Computed values

Compound, Case, Method, Remark, "Base-10 logarithm of the equilibrium fractional coverage of the intact adsorbate at 250 °C, without reactions"
pristine Ru(0001), "bis(ethylcyclopentadienyl)ruthenium adsorbed on a full inhibitor layer of butanal (bound by butanal → C4H7O* + ½ H2; 3.8 per nm²), less one molecule per cell,, 1.57 nm² cell, gas at 10 Pa", transition-state theory on optB88-vdW//r²SCAN+rVV10, "not checked against measurements; the inhibitors move aside, over an unknown barrier; with estimated vibrations", -3.7
a-SiO2 with a surface OH coverage of 4.1 per nm², "tricarbonyl(trimethylenemethane)ruthenium adsorbed on a full inhibitor layer of butyltrihydroxysilane (bound by Si(nBu)(OH)3 + H* → SiC4H11O2* + H2O; 2.8 per nm²), 1.45 nm² cell, gas at 10 Pa", transition-state theory on rev-vdW-DF2//r²SCAN+rVV10, not checked against measurements; one patch of a glass that a learned potential made; the slab has a lower form; with estimated vibrations, -8.8
a-Al2O3 with a surface OH coverage of 7.2 per nm², "trimethoxy(phenyl)silane adsorbed, 2.22 nm² cell, gas at 10 Pa", transition-state theory on r²SCAN+rVV10, not checked against measurements; one patch of a glass that a learned potential made; the slab has a lower form, -1.9
a-Si3N4 with 4.3 NH2/nm² and 4.3 NH/nm², "1-octanethiol adsorbed, 2.33 nm² cell, gas at 10 Pa", transition-state theory on r²SCAN+rVV10, not checked against measurements; one patch of a glass that a learned potential made; the slab has a lower form, -6.0